First-principles data

Y₆Te₃SeS₂ [C2/m] by r2SCAN+rVV10 => reflectivity for light of wavelength 450 nm 26 %, reflectivity for light of wavelength 550 nm 43 %, reflectivity for light of wavelength 633 nm 50 %, reflectivity for light of wavelength 650 nm 50 %
YSc₂ intermetallic [C2/m] by r²SCAN (remark: metallic, and in good metals electrons carry most of the heat) => bulk-to-shear modulus ratio 1.64, compressional wave velocity 4.98 km s⁻¹, transverse speed of sound 2.89 km s⁻¹, Debye sound velocity v_D 3.21 km s⁻¹, T_Debye 315 K, κ_L,min 0.65 W/(m K)